First-principles data

According to r2SCAN+D3(BJ), Ca1 O8 Tc2 (P-3m1) has an electron effective mass of 1.82 m₀.
At the rVV10 level, In2Sb2S3Se3 (R3m) (remark: without LO-TO splitting) shows a highest phonon wavenumber at q = 0 (without LO–TO splitting) of 255 cm^-1.
According to HSE06 hybrid DFT, Ag1 Zr5 (P4/mmm) has a near-Fermi-level density of states (DOS, window half-width ≈ 0.2 eV) of 0.842 states/eV per atom.
According to PBEsol+D3(BJ), wurtzite ZnSe (-4.5% biaxial strain in (10-10), no Poisson relaxation) has an εs of 8.9. Measurements on ZnSe (sphalerite, F-43m) find a static permittivity of 9.12 (single crystal, clamped (constant strain)).
According to r2SCAN meta-GGA, ZnHfN2 (R-3m) has a calculated direct band gap of 2.482 eV.
At the DFT (PBEsol) level, Br1 H1 N2 Sr4 (R-3m) shows a lowest zone-centre optic mode frequency (negative when imaginary) of 42.89 cm^-1, an average ε∞ of 5.435, a mean long-wavelength refractive index of 2.331 and a ne − no of -0.045.
According to PET-MAD-S 1.6 (machine-learned potential), ordered In0.8Ga0.2Sb0.6As0.4 (R3m) has a heat of formation of -0.28 eV per atom.
At the sX-LDA level, ordered Hg0.375Mg0.625S0.625Se0.375 (P3m1) shows a calculated E_gap of 0.91 eV.
At the rVV10 level, Ge1 Hf1 Nb1 Ti1 (P4mm) shows a near-Fermi-level density of states (DOS, window half-width ≈ 0.2 eV) of 0.760 states/eV per atom and an average Fermi velocity of 3.313 10⁵ m/s.
At the r2SCAN meta-GGA level, LiAu (P4/mmm) (3 + 3 superlattice) shows a cell volume per atom of 16.9 Å3/atom.
According to r2SCAN meta-GGA, Cd1 K1 Sb1 (P63/mmc) has a heat of formation of -0.51 eV per atom.
According to HISS, B4 In1 P5 (R3m) has a near-Fermi-level density of states (DOS, window half-width ≈ 0.2 eV) of 0.092 states/eV per atom.
According to HSE12, W2InGaO8 (Imm2) (at 6 GPa) has a near-Fermi-level density of states (DOS, window half-width ≈ 0.4 eV) of 0.201 states/eV per atom.
At the PET-OMAD-S (machine-learned potential) level, Hf5TiS6 (P-62m) (-1% biaxial strain in the (0001) plane) (remark: without LO-TO splitting) shows a highest phonon wavenumber at q = 0 (without LO–TO splitting) of 371 cm^-1.
According to DFT (PBEsol), Nb3 O8 W1 (Pm-3m) (uniaxial [111] strain of +2.4%) has a near-Fermi-level density of states (DOS, window half-width ≈ 0.4 eV) of 1.038 states/eV per atom, an E(ε) − E(0) of 2.162 meV atom⁻¹ and a uniaxial stress σ (positive in tension) of 3.749 GPa.
According to DFT (PBEsol), Li2 Si1 (R-3m) has a ρph(300 K) in the ab plane of 13.50 μΩ·cm, a c-axis electron-phonon resistivity at room temperature of 44.19 μΩ·cm, an electron-phonon interaction constant lambda of 0.257 and a conduction-electron mean free path at room temperature of 13.13 nm.
According to mTASK, Ba1 In2 P2 (R-3m) has an electron effective mass of 0.14 m₀.
At the revM06 level, Sn2GeSi (P-4m2) (-1.5% biaxial strain in the (001) plane, other dimensions held) shows a calculated E_gap of 1.85 eV.
At the SevenNet-l3i5 (machine-learned potential) level, Sr3CaAu4As4 (C2/m) shows a Voigt–Reuss–Hill shear modulus of 21.45 GPa, an isotropic Young's modulus in the Voigt–Reuss–Hill (VRH) scheme of 56.69 GPa, a maximum phonon frequency at Γ (simulation cell) of 182.1 cm^-1, a Voigt-Reuss-Hill Poisson ratio ν_VRH of 0.322, a longitudinal wave velocity of the polycrystalline aggregate of 3.252 km s⁻¹ and a vt (polycrystal) of 1.668 km s⁻¹.
At the DD-PBE0 level, ordered ZnS0.5Te0.5 (P-4m2) shows a calculated direct band gap of 1.784 eV.
According to MACE-MPA-0 (machine-learned potential), H2 S1 Zr1 (R3m) has a cell volume per atom of 11.2 Å3/atom.
According to r2SCAN meta-GGA, CrB-type ZrSi (biaxially strained by +1% in the (010) plane) has a lowest zone-centre optic mode frequency (negative when imaginary) of 152.3 cm^-1.
At the OFR2 level, Zr2AuAg (Pmmm) shows a heat of formation of -0.28 eV per atom.
At the PBEsol+U level, Zn2SnSe2S2 (C2) shows a calculated E_gap of 1.45 eV.